DFT results

WMoSe₆ [P4/mmm] was studied in HSE, where its calculated band gap equals 0.00 eV.
Within GGA-PBEsol, Ni₂CuSn [R3m] ((0001)-plane biaxial strain: -2%) is found to have a calculated band gap of 0.00 eV.
Within AM05, Ti₅SiN₈ [I4̄] is found to have a calculated band gap of 1.09 eV.
Within r²SCAN, NbCo₂Ru [P4/mmm] is found to have a calculated band gap of 0.00 eV.